DFT results

La3Cu2Sn4 (space group No. 12)
functional: DFT-LDA
electronic density of states near the Fermi level (within about 0.2 eV): 0.425 states/eV per atom